formula, space group, case, theory, result
Hf₃Sn, P6₃/mmc, start: r²SCAN, G0W0@r2SCAN, lifetime of electrons at 2 eV by G0W0 4.1 fs; inelastic mean free path of electrons at 2 eV by G0W0 1.7 nm; lifetime of holes at 2 eV by G0W0 3.6 fs; inelastic mean free path of holes at 2 eV by G0W0 1.2 nm; inelastic mean free path of electrons at 5 eV by G0W0 0.4 nm
matsubaraite (Sr₄Ti₅Si₄O₂₂), C2/m, -, Boltzmann equation in r2SCAN, "share of the lattice thermal conductivity that is tunnelling between modes at 300 K by the Boltzmann equation in r2SCAN 20.10 %; ratio of the best direction's lattice thermal conductivity to the worst's at 300 K by the Boltzmann equation in r2SCAN 1.80; lattice thermal conductivity in its worst direction at 300 K by the Boltzmann equation in r2SCAN 3.08 W/(m K); mean width of the phonons, as a share of their frequency, at 300 K by the Boltzmann equation in r2SCAN 2.50 %; mean lattice thermal conductivity in r2SCAN at 300 K 4 W/(m K)"